formula  symmetry  case  functional  result
rhombohedral cobalt nickel silicide (Co3NiSi4)  No. 146  -  r2SCAN  G 119 GPa; modulus of elasticity 307 GPa
monoclinic Ge3SiO8  No. 12  temperature: 300  Boltzmann equation in r2SCAN  directionally averaged lattice thermal conductivity κ_L at 300 K from the r2SCAN phonon BTE 36.01 W/m·K; lattice thermal conductivity along the least conductive direction at 300 K (r2SCAN) 29.7 W/m·K; lattice thermal conductivity anisotropy ratio κ_max/κ_min at 300 K (BTE, r2SCAN) 1.49; mean fractional phonon linewidth at T = 300 K from r²SCAN Boltzmann transport calculations 0.81 %; fractional contribution of intermode tunnelling to κ_ph at T = 300 K from the phonon Boltzmann equation in r2SCAN 1.19 %